DFT results

HSE12s gives InAu₄Ca₅ (110) in P4/mmm (10.1 Å slab) a work function of 2.91 eV.
TASK gives BeSiSb₂ (110) in I4̄2d (6.1 Å slab) (remark: doubtful) a work function of 5.11 eV.
vdW-DF-cx gives a (110) film of Pd2Au8Ag (about 8 Å thick (on the ordered crystal's own axes), with Cu for the outermost Au) a work function of 4.75 eV.
PBEsol gives In₂IrBa (110) in Cmcm (8.2 Å slab) a work function of 3.86 eV.